Computed values

(110) facet of ZnF2, ligand transfer F* + Hacac → acac* + HF, which hands acac to a top Zn atom (originally bonded to 5 F), 1.65 nm² cell | HSE06-D3(BJ)//r2SCAN+rVV10 (remark: not checked against measurements) | initial-state adsorption energy E_ads (negative values indicate binding): -1.57 eV | energy of reaction from the isolated reactants to the adsorbed products, without desorption: -0.64 eV | net reaction energy including product desorption, relative to the separated reactants, for the lowest-energy surface form found: -0.43 eV
amorphous mixed oxide of indium, gallium and zinc in the atomic proportions 2:3:1, O atom (bonded to 1 In and 2 Ga; 3.47 Å from the defect) at interstitial H (charge -1; as a hydroxyl; nearest metals Ga at 2.6 Å, Ga at 2.6 Å, Ga at 2.8 Å, Ga at 3.4 Å and Zn at 3.4 Å) | LAK on r2SCAN geometries (remark: such values missed their lab check; a learned potential made the glass; it may ionize in a larger cell; metals trap two of the electrons, and in HSE06 such forms are almost never as stable as charge +1) | ¹⁷O NMR quadrupolar coupling parameter C_Q: 4.79 MHz
bare θ-TaN(0001), ending in Ta, C atom (in C5HF6O2; bonded to H and 2 C, and to 2 Ta of the surface) of reacted hexafluoroacetylacetone (enol) (split into C5HF6O2 (on Ta) and H (on Ta)), coverage 1.12 per nm² | r2SCAN ΔSCF on r2SCAN+rVV10 geometries (remark: its lab check passed, but had no case like this; the surface is metastable, as it has a lower form; other products may be lower) | C 1s core-level binding energy (CLBE, Fermi-level reference, aligned to one measured peak): 284.65 eV
the reaction Al(C2H5)2F* → Al(C2H5)2* + F* on Al/Ru-terminated RuAl(110) | harmonic transition-state theory on r2SCAN+rVV10//rev-vdW-DF2 (remark: the same calculation in rev-vdW-DF2 missed its lab check on barriers; the slab's lower magnetic state isn't used) | log10 of the rate constant of the forward reaction in s⁻¹ at 200 °C: 7.2 | log10 of the rate constant of the forward reaction in s⁻¹ at 300 °C: 8.5 | log10 of the rate constant of the forward reaction in s⁻¹ at 400 °C: 9.4 | log10 of the reverse rate constant in s⁻¹ at 300 °C, per site at unit coverages: 13.1 | log10 of the probability of reaction per surface impingement from the gas at 300 °C: 0.0